At the HSE06 (partly with r2SCAN force constants) + T-matrix and Boltzmann transport level, oxygen substituting for nitrogen in β-Si<sub>3</sub>N<sub>4</sub> (space group P6<sub>3</sub>/m, hexagonal) (N 2c site on the threefold axis, -1 charge state, free-carrier scattering neglected, defect concentration 1 × 10²⁰ cm⁻³) (remark: the same calculation in r2SCAN missed its lab check on dopants that give free carriers; this method makes the pure crystal's conductivity far too high) shows a mean phonon-defect scattering rate from the mass change alone (2 THz) of 0.00063 ns⁻¹, a mean phonon-defect scattering rate from the mass change alone (3 THz) of 0.0044 ns⁻¹, a mean phonon-defect scattering rate from the mass change alone (4 THz) of 0.0091 ns⁻¹, a mean phonon-defect scattering rate from the mass change alone (6 THz) of 0.072 ns⁻¹, a mean phonon-defect scattering rate from the mass change alone (8 THz) of 0.43 ns⁻¹ and a mean phonon-defect scattering rate from the mass change alone (12 THz) of 4.3 ns⁻¹.
According to HISS, a Si_3≡Si• defect near the interface of the HfO<sub>2</sub>/SiO<sub>2</sub>/Si(001) stack (0.4 Å into the Si from interface 1, the upper (001) face of Si against SiO2, total charge +1, reaction: Si-H → bare Si + H in a nearby bond) (remark: one path at one site in one model; the products have a lower arrangement; the same calculation in HSE06 missed its lab check) has a reverse barrier of 0.80 eV.
At the ωB97M-V//ωB97X-D3(BJ) (ωB97X-V for some structures) level, the gas-phase reaction Ru(C6H6) + Si(OH)4 → RuH(OSi(OH)3)(C6H6) (second reactant: a molecular model of a silanol, in a model with no Si-H; surface modeled: silica) (remark: another of the model's groups binds in the highest saddle, which may lie too low) shows a Eckart tunneling factor at the highest transition state (100 °C, singlet path) of 1, a Eckart tunneling factor at the highest transition state (200 °C, singlet path) of 1, a Eckart tunneling factor at the highest transition state (300 °C, singlet path) of 1 and a Eckart tunneling factor at the highest transition state (400 °C, singlet path) of 1.
According to r2SCAN+rVV10, (Gd, Sc)-codoped HfO<sub>2</sub> in the antipolar Pbca structure (3.12% and 3.12% cation substitution, respectively, with compensating vacancies at 1.56% of O sites) (σ = 0, single SQS configuration, Hf<sub>30</sub>GdScO<sub>63</sub>) (remark: not checked against measurements) has a shortest edge of the pseudocubic cell of 5.011 Å, a middle edge of the pseudocubic cell of 5.060 Å and a longest edge of the pseudocubic cell of 5.229 Å.
At the LDA level, rock-salt BeO (stress-free, space group Fm-3m, pseudocubic axes a ≤ b ≤ c) (remark: this method missed its lab check; the rock-salt cell is probably only metastable) shows a lattice constant a of 3.590 Å, a lattice constant b of 3.590 Å, a lattice constant c of 3.590 Å and a volume per formula unit of 11.57 Å³.
According to LDA, polar orthorhombic (Pca21) Hf0.5Zr0.5O2 with Ge on 6.25% of the cation sites ((111) film at +1% biaxial strain, one quasi-random Hf15Zr15Ge2O64 cell, single domain, axis 1 the long one and 3 along the polarization as counted from fluorite) (remark: not checked against measurements) has an elastic constant C11 of 328 GPa, an elastic constant C22 of 383 GPa, an elastic constant C33 of 385 GPa, an elastic constant C23 of 134 GPa, an elastic constant C13 of 105 GPa and an elastic constant C12 of 129 GPa.
According to ωB97X-D3(BJ), gaseous MoCl4⁺ (doublet, cation of: molybdenum tetrachloride) has a Mo-Cl distance (center to ligand) of 2.154 Å, a smallest Cl-Mo-Cl angle of 108 degrees and a largest Cl-Mo-Cl angle of 113 degrees.
At the ωB97M-V//ωB97X-D3(BJ) level, Br⁻ formation from gaseous GeBr<sub>3</sub>I by electron-induced ion-pair dissociation, leaving GeBr<sub>2</sub>I⁺ (remark: not checked against measurements) shows a thermochemical threshold energy at 0 K of 7.65 eV.
At the r2SCAN+rVV10 level, the reaction Y-O + HF → Y-F + H-O of one molecule with one Y-O bond in amorphous Y2O3 (at one 3.91 Å bond picked for a low transition state, with the attacked Y bonded to 5 O, and the leaving O to 3 Y at angles of 81°, 89° and 136° to the bond) (remark: this method missed its lab check on reaction energies; a learned potential made the glass; other bonds change too; the search is unsure in glasses with a metal; the molecule falls apart with no barrier; the attacked bond doesn't fully break; counted from a lower form of the glass) shows a reaction energy (from the free gas and the empty glass, negative if favourable) of -2.04 eV.
According to rev-vdW-DF2//r2SCAN+rVV10, the reaction O-H* + TiCl4 → O-TiCl3* + HCl (first ligand exchange) on amorphous Ta2O5 with 4.7 OH per nm² (1.27 nm² cell) (remark: not checked against measurements; one patch of a glass that a learned potential made) has an adsorption energy before reaction (negative if bound) of -0.99 eV, a reaction energy (from the separated reactants to the separated products) of -0.56 eV, a reaction energy (from the separated reactants to the separated products, at the best site found) of -0.76 eV, a reaction energy (from the separated reactants to the adsorbed products, before desorption) of -1.00 eV and a desorption energy of the gaseous product of 0.43 eV.
According to r2SCAN+rVV10, monoclinic (P21/c) Hf<sub>0.5</sub>Zr<sub>0.5</sub>O<sub>2</sub> with La on 12.5% and Ge on 6.25% of cation sites and compensating vacancies on 3.12% of O sites (σ = 0, single SQS configuration, Hf<sub>13</sub>Zr<sub>13</sub>La<sub>4</sub>Ge<sub>2</sub>O<sub>62</sub>) has a monoclinic angle of 98.3 degrees and a volume per cation site of 35.40 Å³.
According to HISS + transition-state theory with r2SCAN prefactors, V_O defect in amorphous In-Ga-Zn oxide, In/Ga/Zn = 3/1/1 (168-atom model no. 6) (remark: a learned potential made the glass; not checked against measurements) has a log10 of the defect's diffusivity in cm²/s (charge +2, at 100 °C) of -26.1, a log10 of the defect's diffusivity in cm²/s (charge +2, at 200 °C) of -20.6, a log10 of the defect's diffusivity in cm²/s (charge +2, at 300 °C) of -17.0 and a log10 of the defect's diffusivity in cm²/s (charge +2, at 400 °C) of -14.5.
At the r2SCAN + one-dimensional multiphonon theory with HSE06 coupling level, a titanium interstitial defect in baddeleyite-type HfO<sub>2</sub> (spin-polarized, total moment 1 μB at charge state -1 and 0 μB at charge state -2) (remark: one charge would lose its carrier to a band; such values missed their lab check badly, and real capture can be far faster) shows a direct multiphonon capture cross-section at 300 K (electron capture at charge -1) of 7.8e-20 cm².
According to r2SCAN, Co on In's site in bixbyite In2O3 (space group Ia-3) (in its lowest form at each charge) (remark: the supercell may bias an open shell's anisotropy; not checked against measurements) has a lowest principal value of the elastic dipole (positive if it expands the crystal) (charge +1, Fermi level at the valence band top) of -13.4 eV, a middle principal value of the elastic dipole (positive if it expands the crystal) (charge +1, Fermi level at the valence band top) of -13.4 eV and a highest principal value of the elastic dipole (positive if it expands the crystal) (charge +1, Fermi level at the valence band top) of -10.4 eV.
According to r2SCAN, amorphous Ta<sub>36</sub>Si<sub>14</sub>N<sub>50</sub> with one Ta atom replaced by V (site average) (remark: not checked against measurements; a learned potential made the glass; only 1 site gave a value; sites were chosen for an easy hop of the host's atom) has a binding energy to a neighbouring Ta vacancy (positive if they attract) of -0.86 eV, a barrier to hop into a neighbouring Ta vacancy of 0.70 eV and an activation energy of the vacancy hop relative to Ta's own (barrier difference less binding) of 0.55 eV.
According to r2SCAN-D4//ωB97X-D3(BJ), gaseous Mo(NMe2)4 (name: tetrakis(dimethylamido)molybdenum) (remark: not checked against measurements; the ion is at best metastable) has an adiabatic electron affinity of -0.16 eV and an anion vertical detachment energy of 0.33 eV.